Computed values

Q: What does r2SCAN+D3(BJ) give for MnBaAs in P4/nmm (remark: doubtful: it relaxed to a cell whose proportions differ from the given one's by over 8%)?
A: The V/N is 29.8 Å^3/atom.